Simulation summary

(0001) Cu3InO2 surface (#166), thickness t = 9.7 Å by PBEsol => density of states within about 0.2 eV of the Fermi level 0.052 states/eV per atom
Ge3O8Si (#3), neutral silicon-on-germanium antisite defect (Si_Ge) (site 3 of 3), 24-atom supercell by HSE06@PBE => calculated widest gap near the Fermi level 4.418 eV, calculated gap between filled and empty levels 4.418 eV
B2CCeNi2 (#139) by PET-OMat-S (machine-learned potential) => volume 11 Å³/atom
(11-20) AsGaInP surface (#160), thickness t = 6.1 Å by WC => surface energy 0.6 J/m2
(110) CsCl-type AlRu surface, thickness t = 4.2 Å by PBEsol => density of states within about 0.2 eV of the Fermi level 1.568 states/eV per atom
LaO6RuSr2 (#148) by optB88-vdW => formation energy -2.8 eV/atom
(010) NiPdSi2 surface (#26), thickness t = 5.9 Å by PBEsol => density of states within about 0.2 eV of the Fermi level 0.570 states/eV per atom
SnGeSe4 (P2/m), sheet, 4 layers by LDA (remark: doubtful) => work function 5.9 eV